Crystal, Symmetry, Functional, Splitting of the top two valence bands [eV]
monoclinic NaN3, "C2/m, no. 12", DFT-r2SCAN, 0.03
tetragonal Rb2CuCl5, "I4mm, no. 107", r²SCAN+rVV10, 0.30
triclinic Cs2PSe5, "P-1, no. 2", r²SCAN+rVV10, 0.06
rhombohedral Rb4ZnBi2, "R-3m, no. 166", r²SCAN+rVV10, 0.00
monoclinic RbIn2TaBr8, "P2/m, no. 10", r²SCAN+rVV10, 0.95
tetragonal Ra2PoO4, "I4/mmm, no. 139", DFT-r2SCAN, 2.36
monoclinic RbTlGeOS2, "C2/m, no. 12", r²SCAN+rVV10, 0.01
monoclinic AcGaS3, "C2/m, no. 12", r²SCAN+rVV10, 0.02